First-principles data

Compound & Method & Remark & Reaction energy for separately adsorbed reactants and products [eV] \\
\hline
elementary step MoI$_{2}$* + H* → MoI* + HI* on Mo(110) & RPBE//rev-vdW-DF2 & this method puts whole depositions too far uphill; a bond is so stretched that an adsorbate may be little more than its pieces & 2.27 \\
reaction Ru(C2H5)Cp(CO)2* → Ru(cyclo[CCHCHCHCH])(C2H5)(CO)2* + H* on Ru(0001) & optB88-vdW//rev-vdW-DF2 & this method puts whole depositions too far uphill; a ligand is bound by another atom than usual & -1.45 \\